According to r2SCAN, CsCaAuHg3 [P6/mmm] has a mass per unit volume of 8.54 g cm⁻³, an energy above the convex hull of competing phases of 43 meV/atom, a cohesive energy (E$_{coh}$) of 1.70 eV per atom and a density of states at the Fermi energy of 0.44 per eV per atom.
At the r2SCAN+rVV10 level, In$_5$S$_6$Tl [P2$_1$/m] shows a net spin moment of 0.00 μ_B/atom.
At the r2SCAN+rVV10 level, KNb$_2$S$_4$ [P$\bar{6}$m2] shows a mass per unit volume of 3.75 g cm⁻³, an energy above the convex hull of competing phases of 7 meV/atom, a cohesive energy (E$_{coh}$) of 5.28 eV per atom and a density of states at the Fermi energy of 0.28 per eV per atom.
At the r2SCAN+rVV10 level, K3Li2Bi4 [I4/mmm] shows a width of the transparency window above the lowest plasmon of 0.00 eV, a spectral width of the hyperbolic region of 2.29 eV, a CIELAB chroma of 5, a L* of 87, a CIE a* of -2 and a CIELAB b* of 4.